{"compound": "BaAu2O4", "space_group": "I41/a", "method": "r2SCAN with spin–orbit coupling", "remark": "The holes are so heavy that they may hop rather than move in bands, which the calculation assumes", "Seebeck coefficient along a at zero doping and T = 900 K [μV K⁻¹]": 176, "undoped thermopower at 900 K with ∇T along c [μV K⁻¹]": 110}
{"compound": "LiBaSb", "space_group": "P63/mmc, No. 194", "method": "r2SCAN+rVV10 and r2SCAN", "frequency of the strongest IR mode [1/cm]": 332, "infrared intensity I_IR of the strongest IR-active phonon [km/mol]": 310, "total integrated IR intensity [km/mol]": 756, "highest polar LO phonon frequency [1/cm]": 348}